crystal	space group	case	method	electron work function [eV]	experiment
B20 CoSi (110) surface	P2₁3, cubic	spin-unpolarized	DFT (r2SCAN)	5.06	CoSi (P213): work function = 4.87 eV (polycrystal)
Rh2As	Fm-3m	(331) surface	r2SCAN+rVV10	4.75	-
Os2Te3Se	P21	(102) surface	r2SCAN+rVV10	4.71	-
TiPt₆Zn (111) surface	P4/mmm, tetragonal	-	DFT (r2SCAN)	5.05	-
Sc₃Rh₅B₂ (311) surface	P4/mbm, tetragonal	-	DFT (r2SCAN)	4.00	-
L21 Co₂NbGa (211) surface	-	-	DFT (r2SCAN)	3.95	-
NiPd₄Al (010) surface	Cmmm, orthorhombic	-	DFT (r2SCAN)	4.75	-
YPtGe (210) surface	Pnma, orthorhombic	-	DFT (r2SCAN)	3.78	-
CaNb₂O₄ (130) surface	Cmcm, orthorhombic	-	DFT (r2SCAN)	2.37	-
YNiP2	I-4m2	(116) surface, no spin	DFT (r2SCAN)	3.96	-
Ir₄Zn (231) surface	I4/m, tetragonal	-	DFT (r2SCAN)	5.00	-
CsHf₃Te₃ (213̄0) surface	P6₃/m, hexagonal	-	r2SCAN+rVV10	3.42	-